Calculated properties

r2SCAN shifted to the HSE06 gap run on Th₂BO₈P in P2₁/c finished: refractive index at 589 nm in a direction 43° from the a axis = 1.91, n at 589 nm along the indicatrix axis 29° from the crystallographic c axis = 1.93, RI at 589 nm (along b) = 1.95